According to WC, the (110) facet of Au4 Ca3 Ge2 in C2/m, no. 12 (8.2 Å thick layer) has a WF of 3.44 eV. At the PBEsol level, Al1 Ba2 Ga3 O8 in P3, no. 143 shows an ω_max(Γ) of the simulation cell of 902.3 1/cm. At the r2SCAN level, Ag4Zn5Al in P4/mmm shows a volume per atom of 15.6 Å3/atom. According to PBEsol, Fe4 La1 Ni5 Y2 in C2, no. 5 has a volume per atom of 14.6 Å3/atom. According to HSE06, Sb-site Cd (Cd_{Sb}) (next to 2 Se and 4 Te) in Ge2 Sb2 Se1 Te4 in Cm, no. 8 (sublattice concentration 1/8) (remark: doubtful: it includes the strain energy of another functional's geometry) has a substitutional energy of -0.56 eV. At the r2SCAN level, the (110) facet of Al1 Bi1 Te3 in P2_1/m, no. 11 (11.1 Å thick layer) shows a VBM depth below vacuum of 5.64 eV. At the r2SCAN level, the (100) facet of Cd1 S1 Se2 Zn2 in I-4m2, no. 119 (10.0 Å thick layer) shows a theoretical band-gap energy of 1.98 eV. At the HSE06 level, the (110) facet of B2 N1 P1 in Pmc2_1, no. 26 (5.0 Å thick layer) shows a surface formation energy of -0.26 J m-2.